yttrium pentaphosphate in C2/c, no. 15, native O interstitial, at the allowed chemical potentials that minimize its formation energy / r2SCAN with HSE06 band edges / defect formation energy with E_F halfway between the VBM and CBM 1.37 eV
zinc silicate-II, F atom occupying an O lattice site, at the allowed chemical potentials that minimize its formation energy / r2SCAN with HSE06 band edges (remark: further charges may be stable) / formation energy in the +1 charge state with the Fermi level at the valence band maximum -2.48 eV / formation energy in the -1 charge state with the Fermi level at the valence band maximum 6.82 eV
Sc0.75Mn0.25Pd in Pm-3m, no. 221, random-alloy phase / r2SCAN meta-GGA / mean Mn–Pd NN distance 2.82 angstrom / mean Sc–Pd NN distance 2.81 angstrom
BaMn3(PO4)3 in Imma, no. 74, (0 1 0) face, terminated by a half-occupied layer of O, with a half-occupied layer of BaPO2, a half-occupied layer of O and MnO2 beneath / r2SCAN meta-GGA / half the trace of the surface stress tensor (tensile positive) 1.3 N/m
GdDyO3 in Ia-3, no. 206, random-alloy phase / r2SCAN meta-GGA / volume per atom 15.3 Å³ per atom
Sr3CaRhO6 in R-3c, no. 167, (10-11) face, Sr-terminated, with O beneath, from the bulk band edges / HSE06 hybrid DFT / VBM depth below vacuum 4.76 eV
Zr3AuIn2 in P4/mmm, (100) surface, ending in half a plane of AuIn2 over 3 Zr / r2SCAN meta-GGA / half the trace of the surface stress tensor (tensile positive) 0.8 N/m
ZrSnSe2S2 in Pmn2_1, no. 31 / r2SCAN+rVV10 / area-normalized exfoliation energy 16.4 meV/Å^2 / exfoliation energy E_exf 67 meV per atom / IE (monolayer) 6.54 eV
Rb4ThMo4O16 in C2/c, Nb on Mo's site, site 8f at 0.05 0.25 0.47 / r2SCAN with HSE06 band edges (remark: further charges may be stable) / no-phonon line energy for electron trapping by the defect in charge state 0 3.77 eV / Franck–Condon shift for electron capture at charge 0 1.69 eV / mean phonon energy E_ph for capture of an electron by the 0 charge state 59 meV / classical CC-diagram barrier to nonradiative electron trapping by a defect of charge 0 0.65 eV / peak emission energy E_em for electron capture at charge 0 (if radiative) 2.09 eV / emission FWHM at 300 K for electron capture in charge state 0 0.82 eV
SrAg2InGe in Imm2, (103) surface, ending in 2 Ag over Sr / r2SCAN meta-GGA / E_vac − E_F 3.66 eV
fibrous red P in P-1, Ge on P's site, site 2i at 0.29 0.37 0.33 / r2SCAN+rVV10 with HSE06 band edges / no-phonon line energy for electron trapping by the defect in charge state 0 1.25 eV / Franck–Condon shift for electron capture at charge 0 0.28 eV / mean phonon energy E_ph for capture of an electron by the 0 charge state 24 meV / HR factor S, lower limit (e⁻ capture, charge state 0) 11.2 / classical CC-diagram barrier to nonradiative electron trapping by a defect of charge 0 0.86 eV / peak emission energy E_em for electron capture at charge 0 (if radiative) 0.97 eV
Ti6Ge5 in Ibam, (011) surface, ending in Ge over Ge and Ti / r2SCAN meta-GGA / E_vac − E_F 4.19 eV
Mg3CdTe4 in P-4m2, no. 115, Li atom occupying a Cd lattice site / r2SCAN+rVV10 with HSE06 band edges (remark: further charges may be stable) / emission FWHM at 300 K for electron capture in charge state 0 0.36 eV
BaMo0.5W0.5O4 in I41/a, random alloy / r2SCAN meta-GGA / volume per atom 16.8 Å³ per atom
Sc2ZrMoO8 in Cmmm, no. 65, (1 0 0) face, O-terminated, with O beneath / r2SCAN meta-GGA / surface formation energy 1.46 J/m2
Fe3CoSi4 in R3, no. 146, (11-20) face, Si-terminated, with CoSi beneath / r2SCAN meta-GGA / E_vac − E_F 5.01 eV
InSbSe in Cm, no. 8, Se vacancy, 2a site at (0.89, 0, 0.22) / r2SCAN+rVV10 with HSE06 band edges (remark: further charges may be stable) / number of unpaired spins in charge state 0 0.00 / number of unpaired spins in charge state -1 1
C28H22N2O18Sm2 in P-1, no. 2, H vacancy, 2i Wyckoff site with reduced coordinates (0.43, 0.39, 0.93) / HSE06 hybrid DFT (remark: 4f levels left out) / ε(0/-1) − E_v 3.03 eV / E_c − ε(0/-1) 1.03 eV
ErRh3Si2 in Imma, no. 74, (0 1 1) face, terminated by a half-occupied layer of Rh, with Er beneath / r2SCAN meta-GGA / surface formation energy 2.10 J/m2
ZrCrP in Pnma, (100) surface, ending in Zr over Cr / r2SCAN meta-GGA / E_vac − E_F 3.21 eV
m-lanthanum vanadate, (0 0 1) face, O-terminated, with 2 O beneath, from the bulk band edges / r2SCAN meta-GGA / VBM depth below vacuum 7.80 eV
Cs2ZnCl4 in Pnma, (010) surface, ending in half a plane of Cl over Cs2ZnCl2 and 2 Cl, from the bulk band edges / HSE06 hybrid DFT / CBM depth below vacuum 1.70 eV
Mg2SnS4 in Pnma, no. 62, Mg vacancy, Wyckoff position 4c at (0.23, 0.25, 0.5), growth conditions giving the defect its lowest formation energy / r2SCAN with HSE06 band edges (remark: further charges may be stable) / formation energy in the +4 charge state with the Fermi level at the valence band maximum 0.01 eV / formation energy in the +3 charge state with the Fermi level at the valence band maximum 0.29 eV / formation energy in the +2 charge state with the Fermi level at the valence band maximum 0.53 eV / formation energy in the 0 charge state with the Fermi level at the valence band maximum 2.19 eV / formation energy in the -2 charge state with the Fermi level at the valence band maximum 4.85 eV
Sc3ZrO6 in P2_1/m, no. 11, (1 0 0) face, O-terminated, with O and Zr beneath / r2SCAN meta-GGA / E_vac − E_F 3.55 eV
magnesium heptaboride in Imma, no. 74, (1 1 0) face, terminated by a half-occupied layer of B, with B beneath and, on the other side, terminated by a half-occupied layer of B, with Mg beneath / r2SCAN meta-GGA / average surface formation energy 2.90 J/m2 / average of the principal surface stresses (mean of both faces, tension positive) 1.3 N/m
strontium nitride fluoride in Fd-3m, no. 227, (2 1 0) face, terminated by N (out of Sr2N2F2), with Sr, Sr2NF2 (out of Sr2N2F2) and Sr beneath / r2SCAN meta-GGA / outward displacement of the outermost N atoms relative to the slab centre -0.21 angstrom
Ca6HfO8 in Fm-3m, no. 225, native O interstitial / r2SCAN with HSE06 band edges / ε(+1/0) − E_v 1.01 eV / E_c − ε(+1/0) 4.83 eV / ε(0/-1) − E_v 3.25 eV / E_c − ε(0/-1) 2.60 eV / ε(-1/-2) − E_v 4.08 eV / E_c − ε(-1/-2) 1.77 eV
BaMg2FeH8 in P-3m1, no. 164, (0001) face, H-terminated, with Ba beneath and, on the other side, terminated by 3 H, with Mg beneath / r2SCAN meta-GGA / average surface formation energy 0.58 J/m2 / average of the principal surface stresses (mean of both faces, tension positive) 0.8 N/m
Ba2Bi2O2Se3 in C2/m, no. 12, (2 0 -1) face, Se-terminated, with Bi beneath / r2SCAN+rVV10 / surface formation energy 0.44 J/m2
BaZnGaF7 in P2_1/c, no. 14, self-trapped hole (STH) / r2SCAN meta-GGA / self-trapping energy 1.51 eV / level position above the VBM 3.26 eV / structural distortion energy ΔE_dist 1.75 eV / hopping barrier 0.59 eV
Cu2Cd0.917Mg0.083SiSe4 in Pmn2_1, no. 31, random-alloy phase / r2SCAN meta-GGA / ΔE_mix 0.1 meV per atom / ΔH_mix/[x(1 − x)] 0.012 eV per shared site / ρ 5.35 g/cm³ / departure of the cell volume from Vegard's law (positive if larger) 0.0 %
lanthanum calcium oxyborate in Cm, no. 8, N atom occupying an O lattice site, Wyckoff 4b, (x, y, z) = (0.32, 0.27, 0.95) / r2SCAN with HSE06 band edges / number of unpaired spins in charge state +1 0.00 / number of unpaired spins in charge state 0 1 / number of unpaired spins in charge state -1 0.00